{"formula": "SrBi2SnO6", "sg": "R3, #146", "xc": "r2SCAN", "electrons per atom (filled shells, Bi 6s)": 1.8, "band centre from the valence band top (filled shells, Bi 6s) [eV]": -8.40, "electrons per atom (filled shells, Bi 6p)": 1.4, "band centre from the valence band top (filled shells, Bi 6p) [eV]": -3.39, "electrons per atom (filled shells, Sn 5s)": 0.7, "band centre from the valence band top (filled shells, Sn 5s) [eV]": -6.10}
{"formula": "NiSnAs", "sg": "Pmn21, #31", "xc": "r2SCAN", "electrons per atom (filled shells, As 4s)": 1.7, "band centre from the Fermi level (filled shells, As 4s) [eV]": -11.04, "electrons per atom (filled shells, As 4p)": 3.6, "band centre from the Fermi level (filled shells, As 4p) [eV]": -3.39}
{"formula": "Ba5ZnIn4", "sg": "P4/mmm, #123", "xc": "r2SCAN", "electrons per atom (filled shells, Ba 5p)": 6.0, "band centre from the Fermi level (filled shells, Ba 5p) [eV]": -14.06, "electrons per atom (filled shells, Zn 3d)": 10, "band centre from the Fermi level (filled shells, Zn 3d) [eV]": -7.24, "electrons per atom (filled shells, In 5s)": 1.7, "band centre from the Fermi level (filled shells, In 5s) [eV]": -4.99}
{"formula": "Cs3Pb2CuF9", "sg": "C2/m", "xc": "r²SCAN+U", "electrons per atom (filled shells, Cu 3d)": 9.1, "band centre from the valence band top (filled shells, Cu 3d) [eV]": -3.15, "electrons per atom (filled shells, F 2p)": 5.7, "band centre from the valence band top (filled shells, F 2p) [eV]": -3.00}
{"formula": "C12H8Br2CuN4Se2", "sg": "P-1, #2", "xc": "r²SCAN+rVV10", "electrons per atom (filled shells, Cu 3d)": 9.4, "band centre from the valence band top (filled shells, Cu 3d) [eV]": -2.39, "electrons per atom (filled shells, C 2p)": 2.8, "band centre from the valence band top (filled shells, C 2p) [eV]": -5.11, "electrons per atom (filled shells, N 2p)": 3.6, "band centre from the valence band top (filled shells, N 2p) [eV]": -4.38}
{"formula": "Ru2AlGe", "sg": "Pmma, #51", "xc": "r2SCAN", "electrons per atom (filled shells, Ge 4p)": 2.5, "band centre from the Fermi level (filled shells, Ge 4p) [eV]": -4.56}
{"formula": "TlCeHgTe3", "sg": "Cmcm", "xc": "r²SCAN+rVV10", "electrons per atom (filled shells, Tl 6s)": 1.9, "band centre from the valence band top (filled shells, Tl 6s) [eV]": -5.21, "electrons per atom (filled shells, Tl 6p)": 1.1, "electrons per atom (filled shells, Ce 5d)": 1.9, "electrons per atom (filled shells, Ce 4f)": 1.3, "band centre from the valence band top (filled shells, Ce 4f) [eV]": -0.14}
{"formula": "Ag5BiO4", "sg": "P21/c, #14", "xc": "r2SCAN", "electrons per atom (filled shells, O 2p)": 5.0, "band centre from the valence band top (filled shells, O 2p) [eV]": -3.49}
{"formula": "AgSbSBr2", "sg": "Cmcm, #63", "xc": "r²SCAN+rVV10", "electrons per atom (filled shells, Ag 4d)": 9.9, "band centre from the valence band top (filled shells, Ag 4d) [eV]": -3.16, "electrons per atom (filled shells, Sb 5s)": 1.9, "band centre from the valence band top (filled shells, Sb 5s) [eV]": -8.84, "electrons per atom (filled shells, Sb 5p)": 2.3, "electrons per atom (filled shells, S 3p)": 4.6}
{"formula": "Te2SO7", "sg": "Pmn21, #31", "xc": "r²SCAN+rVV10", "electrons per atom (filled shells, Te 5s)": 1.5, "band centre from the valence band top (filled shells, Te 5s) [eV]": -8.39, "electrons per atom (filled shells, Te 5p)": 1.8, "band centre from the valence band top (filled shells, Te 5p) [eV]": -5.00, "electrons per atom (filled shells, S 3p)": 1.2, "band centre from the valence band top (filled shells, S 3p) [eV]": -6.12}
{"formula": "Li4RhIn", "sg": "P21/m, #11", "xc": "r2SCAN", "electrons per atom (filled shells, Rh 4d)": 8.8, "band centre from the Fermi level (filled shells, Rh 4d) [eV]": -1.62, "electrons per atom (filled shells, In 5s)": 1.4, "band centre from the Fermi level (filled shells, In 5s) [eV]": -5.66, "electrons per atom (filled shells, In 5p)": 2.8, "band centre from the Fermi level (filled shells, In 5p) [eV]": -1.85}
{"formula": "C4H9NO2", "sg": "C2/c, #15", "xc": "r²SCAN+rVV10", "electrons per atom (filled shells, N 2p)": 3.9, "band centre from the valence band top (filled shells, N 2p) [eV]": -6.86}
{"formula": "La8Ag2In", "sg": "C2/m, #12", "xc": "r2SCAN", "electrons per atom (filled shells, In 5s)": 1.2, "band centre from the Fermi level (filled shells, In 5s) [eV]": -5.29, "electrons per atom (filled shells, In 5p)": 2.2, "band centre from the Fermi level (filled shells, In 5p) [eV]": -1.28}
{"formula": "C21H14IN", "sg": "P-1, #2", "xc": "r²SCAN+rVV10", "electrons per atom (filled shells, I 5p)": 4.9, "band centre from the valence band top (filled shells, I 5p) [eV]": -1.62}
{"formula": "Tl2V5O13", "sg": "I4mm, #107", "xc": "r²SCAN+U", "electrons per atom (filled shells, Tl 6s)": 1.9, "band centre from the valence band top (filled shells, Tl 6s) [eV]": -3.70, "electrons per atom (filled shells, Tl 6p)": 0.4, "band centre from the valence band top (filled shells, Tl 6p) [eV]": -4.40, "electrons per atom (filled shells, V 3d)": 2.9, "band centre from the valence band top (filled shells, V 3d) [eV]": -4.60}
{"formula": "Tl2NiAsF6", "sg": "P-1, #2", "xc": "r²SCAN+U", "electrons per atom (filled shells, As 4s)": 1.8, "band centre from the valence band top (filled shells, As 4s) [eV]": -8.73, "electrons per atom (filled shells, As 4p)": 1.8, "band centre from the valence band top (filled shells, As 4p) [eV]": -3.77, "electrons per atom (filled shells, F 2p)": 5.6, "band centre from the valence band top (filled shells, F 2p) [eV]": -4.53}